| Compound | Space group | Method | Result |
|---|---|---|---|
| Hg3Ga6S11 | #1 | r²SCAN | calculated E_g^dir 1.90 eV |
| TlScTe2 | #166 | HSE | calculated E_g^dir 1.08 eV |
| LiBaP | #187 | HSE | calculated E_g^dir 1.36 eV |
| Cs2ZrTe3 | Cmcm | HSEsol | calculated E_g^dir 1.31 eV; density 4.66 g/cm^3; ΔE vs. competing phases 11 meV atom⁻¹ |
| IO3 | #148 | r²SCAN+rVV10 | calculated E_g^dir 1.60 eV |
| K2FeIO6 | R-3m | HSE | calculated E_g^dir 2.92 eV; density 4.44 g/cm^3 |
| BaCaPb | Pnma | HSE | calculated E_g^dir 0.66 eV |
| RbCoBr3 | #167 | r²SCAN+rVV10 | calculated E_g^dir 1.61 eV |
| SrTeO4 | #60 | r²SCANh | calculated E_g^dir 4.22 eV; calculated electronic band gap E_g with SOC included 4.21 eV; density 5.05 g/cm^3; ΔE vs. competing phases -112 meV atom⁻¹ |
| Sr2MgP2 | P21/c | HSE | calculated E_g^dir 2.42 eV |
| Li4TeO5 | I4/m | r²SCANh | calculated E_g^dir 4.86 eV; density 4.31 g/cm^3; ΔE vs. competing phases 21 meV atom⁻¹ |
| CsBaBiThO6 | #216 | HSE | calculated E_g^dir 3.38 eV |